Compound	Symmetry	Case	Theory	Result
Mg2ZnCdO4	P-4m2	uniaxial [110] strain of -1%	PET-OMat-S (machine-learned potential)	cell volume per atom 13 Å³/atom
NbW4	Fmmm	-2% uniaxial strain along [010]	PBEsol	cell volume per atom 16 Å³/atom
ordered ZrGe0.5Sn0.5	P3m1	-	PBE	electronic density of states near the Fermi level (within about 0.2 eV) 0.746 states/eV per atom
Nb2TaN3	P-6m2	-	PET-OMat-S (machine-learned potential)	E_f -1.2 eV/atom